Calculations on an ordered monolayer of the alcohol C12H26O (R-OH → RO* + ½ H2, R = dodecyl) on clean Ag(111) (coverage 3.97 molecules nm⁻², 2 per surface cell) with r2SCAN+rVV10 on rev-vdW-DF2 geometries (remark: not checked against measurements) yield a monolayer formation energy per molecule from the uncoated substrate and the vapor (negative values favorable) of -0.86 eV and a WF of the uncoated surface of 4.55 eV. With rev-vdW-DF2, we obtain for an ordered monolayer of the amine C6H7N (R-NH2 → RNH2*, R = phenyl) on unpassivated (0001) face of hexagonal La2O3 (coverage 2.99 molecules nm⁻², 2 per surface cell) (remark: not checked against measurements) a monolayer formation energy per molecule from the uncoated substrate and the vapor (negative values favorable) of -1.00 eV and a monolayer formation energy per unit area from the uncoated surface and the gas (negative if favourable) of -3.0 eV/nm². With optB88-vdW on rev-vdW-DF2 geometries, we obtain for an ordered monolayer of the phosphonic acid C12H24F3O3P (R-PO(OH)2 → RPO3H* + ½ H2, R = 12,12,12-trifluorododecyl) on clean Pt(111) (coverage 3.75 molecules nm⁻², 1 per surface cell) (remark: not checked against measurements) a monolayer formation energy per molecule from the uncoated substrate and the vapor (negative values favorable) of -2.34 eV. With BEEF-vdW on rev-vdW-DF2 geometries, we obtain for an ordered monolayer of the thiol C6HF5S (R-SH → RS* + ½ H2, R = pentafluorophenyl) on bare (100)-oriented TiN surface (coverage 3.74 molecules nm⁻², 2 per surface cell) (remark: not checked against measurements) a monolayer formation energy per molecule from the uncoated substrate and the vapor (negative values favorable) of -1.37 eV and a WF of the uncoated surface of 3.15 eV.